We ran HSE06 on r2SCAN+rVV10 geometries on monoclinic (P21/c) Hf0.5Zr0.5O2 with Ge on 6.25% of the cation sites (clamped to the polar phase's (111) plane at -1% biaxial strain, in its own lowest orientation, one quasi-random Hf15Zr15Ge2O64 cell) (remark: not checked against measurements; the monoclinic phase is strongly distorted) and found that its energy above the polar Pca2_1 film is -30.2 meV per formula unit.